crystal & case & functional & remark & initial-state O 1s core-level binding energy shift relative to the O average in the defect-free film [eV] & initial-state chemical shift of the O 1s XPS binding energy from the same atom's defect-free value [eV] \\
\hline
InGaZnO$_4$ quenched into the amorphous state at 3 K ps⁻¹ & O atom (bonded to 2 In and 2 Zn; 2.64 Å from the defect) at an O vacancy holding one H (charge -1; as H on metal; the missing O was bonded to 3 In; nearest metals In at 1.6 Å, In at 2.1 Å, In at 2.2 Å, Ga at 2.9 Å and Ga at 3.5 Å) & r²SCAN & not checked against measurements; a learned potential made the glass; metals trap two of the electrons, and in HSE06 such forms are almost never as stable as charge +1; without the cell's charged background, about 0.2 eV higher per unit of positive charge; with the core hole its sign may differ & 0.28 & -0.09 \\